With an optimally tuned hybrid (PBE-based, with a spin-orbit correction), we obtain for hexagonal perovskite Nb4Ba5O15 an offset of the lowest direct gap above the band gap, calculated with the optimally tuned hybrid of 0.03 eV.
Calculations on Zr3GaO in Cmcm with r2SCAN+rVV10 yield a particle elongation (Gibbs–Wulff construction) of 1.1, a flatness of the equilibrium crystal habit of 1.05, a percentage of total facet area from the dominant form in the equilibrium morphology of 28 %, an area-weighted mean surface energy from the Wulff construction of 2.002 J/m², a 5 nm particle formation energy of -1.274 eV atom⁻¹ and a sphericity of the Wulff shape of 0.95.
With r2SCAN meta-GGA, we obtain for beta-pyrochlore W2CsO6 a formation energy of -2.35 eV atom⁻¹.
With r2SCAN+rVV10, we obtain for the (210) surface of NbSi in Pnma, #62 an E_vac − E_F of 4.51 eV.
Calculations on AlCdSbSe in R3m, #160 with r2SCAN with spin-orbit coupling yield a r²SCAN spin-splitting energy ΔE at the VBM of 0.000 meV, a r2SCAN k-linear spin-splitting coefficient at the VBM of 0.01 eV Å, a Rashba contribution to the spin texture at the valence band edge (r2SCAN) of 0.00 %, a r2SCAN spin splitting at the conduction band minimum of 0.000 meV and a linear-in-k spin-splitting parameter of the conduction band edge from r²SCAN of 0.07 eV Å.
With HSE06 hybrid DFT, we obtain for VIn20Au3Se32 in Cm, #8 a calculated band-gap energy of 0.00 eV.
With DFT-LDA, we obtain for Pb31VSe32 in Pm-3m a maximum on-site magnetic moment of 2.28 μ_B, a magnetic polarization J of 0.02 T, a magnitude of the spin polarisation P at the Fermi energy of 68 % and a ferromagnetic stabilization energy relative to the lowest competing magnetic order of 5 meV per magnetic atom.
Calculations on the (321) surface of Nd3Se4 in I-43d, #220 with r2SCAN+rVV10 yield a surface energy σ of 0.82 J/m².